At the r²SCAN with a full core hole level, an O atom (of a hydroxyl; neighbours Ga at 1.97 Å (which has 4 O), Zn at 2.00 Å (4 O), Zn at 2.08 Å (4 O); H at 1.013 Å; 1.01 Å from the defect) at interstitial H (charge +1; as a hydroxyl; nearest metals Ga at 2.5 Å, Zn at 2.6 Å, Zn at 2.6 Å, Zn at 2.7 Å and Zn at 2.7 Å) in a-In–Ga–Zn–O with cation ratio In:Ga:Zn = 1:3:2 (1 eV broadening, energies calibrated against the measured ZnO peak) (remark: such values missed their lab check; a learned potential made the glass) shows an onset of the O K-edge absorption (where the cross-section reaches 0.25 Mb) of 533.97 eV, a centroid of the O K-edge absorption (over 528 to 548 eV) of 539.78 eV, a peak energy of the O K-edge absorption (1st of 2 peaks) of 536.1 eV and a peak energy of the O K-edge absorption (2nd of 2 peaks) of 539.2 eV. At the LAK with a full core hole on r²SCAN geometries level, an O atom (neighbours Zn at 1.99 Å (which has 4 O), In at 2.15 Å (4 O), In at 2.18 Å (5 O), In at 2.34 Å (6 O); 1.94 Å from the defect) at an O vacancy (charge +2; the missing O was bonded to 2 In and 2 Zn; nearest metals Zn at 2.0 Å, In at 2.2 Å, In at 2.5 Å, Zn at 2.6 Å and Ga at 3.1 Å) in amorphous form of InGaZnO₄ (1 eV broadening, energies calibrated against the measured ZnO peak) (remark: such values missed their lab check; a learned potential made the glass; includes a lasting rearrangement of the glass) shows an onset of the O K-edge absorption (where the cross-section reaches 0.25 Mb) of 531.56 eV, a centroid of the O K-edge absorption (over 528 to 548 eV) of 538.15 eV, a peak energy of the O K-edge absorption (1st of 2 peaks) of 532.8 eV and a peak energy of the O K-edge absorption (2nd of 2 peaks) of 538.1 eV. According to LAK with a full core hole on r²SCAN geometries, an O atom (neighbours Ga at 1.97 Å (which has 3 O), Zn at 2.01 Å (4 O), In at 2.15 Å (4 O), In at 2.32 Å (6 O); 2.5 Å from the defect) at an O vacancy (charge 0; the missing O was bonded to 1 In, 1 Ga and 1 Zn; nearest metals Ga at 1.5 Å, Zn at 1.6 Å, In at 2.2 Å, Zn at 3.3 Å and Zn at 3.4 Å) in a-In–Ga–Zn–O with cation ratio In:Ga:Zn = 2:1:2 (1 eV broadening, energies calibrated against the measured ZnO peak) (remark: such values missed their lab check; a learned potential made the glass) has an onset of the O K-edge absorption (where the cross-section reaches 0.25 Mb) of 530.98 eV, a centroid of the O K-edge absorption (over 528 to 548 eV) of 538.22 eV, a peak energy of the O K-edge absorption (1st of 3 peaks) of 531.4 eV, a peak energy of the O K-edge absorption (2nd of 3 peaks) of 534.9 eV and a peak energy of the O K-edge absorption (3rd of 3 peaks) of 537.7 eV. At the LAK with a full core hole on r²SCAN geometries level, an O atom (neighbours In at 2.05 Å (which has 5 O), In at 2.11 Å (6 O), In at 2.22 Å (6 O)) in a-In–Ga–Zn–O with cation ratio In:Ga:Zn = 4:1:1 (quenched sample no. 2, free of defects, convolved with a 1 eV broadening function, energies calibrated on the observed peak of ZnO) (remark: such values missed their lab check; a learned potential made the glass) shows an onset of the O K-edge absorption (where the cross-section reaches 0.25 Mb) of 530.75 eV, a centroid of the O K-edge absorption (over 528 to 548 eV) of 538.17 eV, a peak energy of the O K-edge absorption (1st of 3 peaks) of 533.0 eV, a peak energy of the O K-edge absorption (2nd of 3 peaks) of 539.1 eV and a peak energy of the O K-edge absorption (3rd of 3 peaks) of 547.1 eV. According to r²SCAN with half a core hole, an O atom (neighbours Ga at 1.90 Å (which has 4 O), Zn at 1.96 Å (3 O), Zn at 2.08 Å (4 O), In at 2.26 Å (5 O); 2.98 Å from the defect) at an O vacancy (charge +2; the missing O was bonded to 1 In and 2 Zn; nearest metals Zn at 2.2 Å, In at 2.6 Å, Zn at 2.9 Å, Zn at 3.2 Å and In at 3.2 Å) in amorphous In-Ga-Zn oxide (In:Ga:Zn = 3:1:2) (1 eV broadening, energy scale calibrated to ZnO's measured peak) (remark: such values missed their lab check; a learned potential made the glass) has an onset of the O K-edge absorption (where the cross-section reaches 0.25 Mb) of 532.43 eV, a centroid of the O K-edge absorption (over 528 to 548 eV) of 538.55 eV, a peak energy of the O K-edge absorption (1st of 2 peaks) of 534.6 eV and a peak energy of the O K-edge absorption (2nd of 2 peaks) of 537.1 eV. According to r²SCAN with a full core hole, an O atom (neighbours Zn at 1.92 Å (which has 4 O), Zn at 1.96 Å (4 O), Zn at 1.97 Å (4 O), Zn at 2.03 Å (4 O)) in a-In–Ga–Zn–O with cation ratio In:Ga:Zn = 1:1:4 (quenched sample no. 4, free of defects, convolved with a 1 eV broadening function, energies calibrated on the observed peak of ZnO) (remark: such values missed their lab check; a learned potential made the glass) has an onset of the O K-edge absorption (where the cross-section reaches 0.25 Mb) of 532.47 eV, a centroid of the O K-edge absorption (over 528 to 548 eV) of 538.74 eV, a peak energy of the O K-edge absorption (1st of 2 peaks) of 535.5 eV and a peak energy of the O K-edge absorption (2nd of 2 peaks) of 537.1 eV. At the r²SCAN with a full core hole level, an O atom (neighbours Ga at 1.76 Å (which has 4 O), Ga at 1.80 Å (4 O)) in amorphous form of Ga₂O₃ (quenched sample no. 3, free of defects, convolved with a 1 eV broadening function, energies calibrated on the observed peak of ZnO) (remark: such values missed their lab check; a learned potential made the glass) shows an onset of the O K-edge absorption (where the cross-section reaches 0.25 Mb) of 532.20 eV, a centroid of the O K-edge absorption (over 528 to 548 eV) of 538.84 eV, a peak energy of the O K-edge absorption (1st of 4 peaks) of 534.6 eV, a peak energy of the O K-edge absorption (2nd of 4 peaks) of 539.5 eV, a peak energy of the O K-edge absorption (3rd of 4 peaks) of 544.5 eV and a peak energy of the O K-edge absorption (4th of 4 peaks) of 547.3 eV. At the r²SCAN with half a core hole level, the mean spectrum of 8 random O atoms in a-In–Ga–Zn–O with cation ratio In:Ga:Zn = 5:1:3 (quenched sample no. 4, free of defects, convolved with a 1 eV broadening function, energies calibrated on the observed peak of ZnO) (remark: such values missed their lab check; a learned potential made the glass) shows an onset of the O K-edge absorption (where the cross-section reaches 0.25 Mb) of 531.46 eV, a centroid of the O K-edge absorption (over 528 to 548 eV) of 538.57 eV, a peak energy of the O K-edge absorption (1st of 2 peaks) of 534.2 eV and a peak energy of the O K-edge absorption (2nd of 2 peaks) of 538.3 eV. At the r²SCAN with a full core hole level, an O atom (neighbours Zn at 2.02 Å (which has 4 O), In at 2.06 Å (6 O), Zn at 2.07 Å (4 O), In at 2.14 Å (5 O)) in a-In–Ga–Zn–O with cation ratio In:Ga:Zn = 4:2:3 (defect-free melt-quenched model 3, after rearrangement to a lower-energy configuration, 1 eV broadening, energies calibrated against the measured peak of ZnO) (remark: such values missed their lab check; a learned potential made the glass) shows an onset of the O K-edge absorption (where the cross-section reaches 0.25 Mb) of 531.39 eV, a centroid of the O K-edge absorption (over 528 to 548 eV) of 538.53 eV, a peak energy of the O K-edge absorption (1st of 4 peaks) of 532.3 eV, a peak energy of the O K-edge absorption (2nd of 4 peaks) of 535.4 eV, a peak energy of the O K-edge absorption (3rd of 4 peaks) of 538.9 eV and a peak energy of the O K-edge absorption (4th of 4 peaks) of 543.5 eV. According to LAK with a full core hole on r²SCAN geometries, an O atom (neighbours Ga at 1.82 Å (which has 5 O), In at 2.11 Å (6 O), In at 2.16 Å (5 O)) in a-In–Ga–Zn–O with cation ratio In:Ga:Zn = 1:2:1 (quenched sample no. 1, free of defects, convolved with a 1 eV broadening function, energies calibrated on the observed peak of ZnO) (remark: such values missed their lab check; a learned potential made the glass) has an onset of the O K-edge absorption (where the cross-section reaches 0.25 Mb) of 531.81 eV, a centroid of the O K-edge absorption (over 528 to 548 eV) of 538.80 eV, a peak energy of the O K-edge absorption (1st of 4 peaks) of 533.2 eV, a peak energy of the O K-edge absorption (2nd of 4 peaks) of 535.7 eV, a peak energy of the O K-edge absorption (3rd of 4 peaks) of 538.3 eV and a peak energy of the O K-edge absorption (4th of 4 peaks) of 545.7 eV. At the r²SCAN with a full core hole level, an O atom (neighbours Zn at 1.91 Å (which has 3 O), Zn at 2.01 Å (4 O), Zn at 2.08 Å (4 O), Zn at 2.11 Å (4 O), Zn at 2.47 Å (5 O)) in non-crystalline In-Zn oxide of metal composition In:Zn = 1:3 (quenched sample no. 3, free of defects, convolved with a 1 eV broadening function, energies calibrated on the observed peak of ZnO) (remark: such values missed their lab check; a learned potential made the glass) shows an onset of the O K-edge absorption (where the cross-section reaches 0.25 Mb) of 531.84 eV, a centroid of the O K-edge absorption (over 528 to 548 eV) of 538.50 eV, a peak energy of the O K-edge absorption (1st of 3 peaks) of 533.5 eV, a peak energy of the O K-edge absorption (2nd of 3 peaks) of 543.1 eV and a peak energy of the O K-edge absorption (3rd of 3 peaks) of 547.2 eV. According to LAK with a full core hole on r²SCAN geometries, an O atom (neighbours Ga at 1.84 Å (which has 4 O), Zn at 1.89 Å (3 O), In at 2.06 Å (5 O); 2.56 Å from the defect) at an O vacancy (charge +2; the missing O was bonded to 1 In and 3 Zn; nearest metals Zn at 2.2 Å, In at 2.4 Å, Zn at 2.8 Å, Ga at 3.0 Å and Zn at 3.0 Å) in a-In–Ga–Zn–O with cation ratio In:Ga:Zn = 1:3:6 (1 eV broadening, energies calibrated against the measured ZnO peak) (remark: such values missed their lab check; a learned potential made the glass) has an onset of the O K-edge absorption (where the cross-section reaches 0.25 Mb) of 532.20 eV, a centroid of the O K-edge absorption (over 528 to 548 eV) of 538.39 eV, a peak energy of the O K-edge absorption (1st of 3 peaks) of 533.8 eV, a peak energy of the O K-edge absorption (2nd of 3 peaks) of 537.2 eV and a peak energy of the O K-edge absorption (3rd of 3 peaks) of 541.6 eV. At the LAK with a full core hole on r²SCAN geometries level, an O atom (neighbours Zn at 1.93 Å (which has 4 O), In at 2.08 Å (5 O), In at 2.19 Å (6 O)) in amorphous In-Ga-Zn oxide (In:Ga:Zn = 5:1:6) (defect-free, quenched sample 3, 1 eV broadening, energy scale calibrated to ZnO's measured peak) (remark: such values missed their lab check; a learned potential made the glass) shows an onset of the O K-edge absorption (where the cross-section reaches 0.25 Mb) of 530.59 eV, a centroid of the O K-edge absorption (over 528 to 548 eV) of 538.35 eV, a peak energy of the O K-edge absorption (1st of 4 peaks) of 531.9 eV, a peak energy of the O K-edge absorption (2nd of 4 peaks) of 534.0 eV, a peak energy of the O K-edge absorption (3rd of 4 peaks) of 537.2 eV and a peak energy of the O K-edge absorption (4th of 4 peaks) of 547.0 eV. At the r²SCAN with half a core hole level, an O atom (neighbours In at 2.05 Å (which has 6 O), In at 2.11 Å (6 O), In at 2.20 Å (6 O), In at 2.23 Å (6 O)) in amorphous In2O3 (defect-free, quenched sample 4, 1 eV broadening, energy scale calibrated to ZnO's measured peak) (remark: such values missed their lab check; a learned potential made the glass) shows an onset of the O K-edge absorption (where the cross-section reaches 0.25 Mb) of 532.18 eV, a centroid of the O K-edge absorption (over 528 to 548 eV) of 538.52 eV, a peak energy of the O K-edge absorption (1st of 2 peaks) of 533.8 eV and a peak energy of the O K-edge absorption (2nd of 2 peaks) of 538.6 eV. At the r²SCAN with half a core hole level, an O atom (neighbours In at 2.05 Å (which has 5 O), In at 2.09 Å (5 O), In at 2.18 Å (6 O); 2.54 Å from the defect) at an O vacancy (charge 0; the missing O was bonded to 4 In; nearest metals In at 1.9 Å, In at 2.1 Å, In at 2.2 Å, In at 2.4 Å and Zn at 3.5 Å) in non-crystalline In-Zn oxide of metal composition In:Zn = 1:1 (1 eV broadening, energies calibrated against the measured ZnO peak) (remark: such values missed their lab check; a learned potential made the glass; it may ionize in a larger cell) shows an onset of the O K-edge absorption (where the cross-section reaches 0.25 Mb) of 531.09 eV, a centroid of the O K-edge absorption (over 528 to 548 eV) of 538.16 eV, a peak energy of the O K-edge absorption (1st of 3 peaks) of 532.5 eV, a peak energy of the O K-edge absorption (2nd of 3 peaks) of 538.3 eV and a peak energy of the O K-edge absorption (3rd of 3 peaks) of 545.4 eV. At the r²SCAN with a full core hole level, an O atom (neighbours Ga at 1.82 Å (which has 4 O), In at 2.08 Å (5 O), In at 2.23 Å (6 O); 3.39 Å from the defect) at an O vacancy (charge 0; the missing O was bonded to 3 In and 1 Zn; nearest metals Zn at 1.7 Å, In at 1.8 Å, In at 2.2 Å, In at 2.6 Å and Zn at 3.5 Å) in a-In–Ga–Zn–O with cation ratio In:Ga:Zn = 2:1:1 (1 eV broadening, energies calibrated against the measured ZnO peak) (remark: such values missed their lab check; a learned potential made the glass) shows an onset of the O K-edge absorption (where the cross-section reaches 0.25 Mb) of 531.54 eV, a centroid of the O K-edge absorption (over 528 to 548 eV) of 538.40 eV, a peak energy of the O K-edge absorption (1st of 2 peaks) of 534.2 eV and a peak energy of the O K-edge absorption (2nd of 2 peaks) of 537.2 eV. According to LAK with a full core hole on r²SCAN geometries, an O atom (neighbours In at 2.07 Å (which has 6 O), In at 2.15 Å (6 O), In at 2.26 Å (6 O)) in non-crystalline In-Ga oxide of metal composition In:Ga = 3:1 (quenched sample no. 2, free of defects, convolved with a 1 eV broadening function, energies calibrated on the observed peak of ZnO) (remark: such values missed their lab check; a learned potential made the glass) has an onset of the O K-edge absorption (where the cross-section reaches 0.25 Mb) of 531.10 eV, a centroid of the O K-edge absorption (over 528 to 548 eV) of 538.05 eV, a peak energy of the O K-edge absorption (1st of 3 peaks) of 533.0 eV, a peak energy of the O K-edge absorption (2nd of 3 peaks) of 537.6 eV and a peak energy of the O K-edge absorption (3rd of 3 peaks) of 544.4 eV.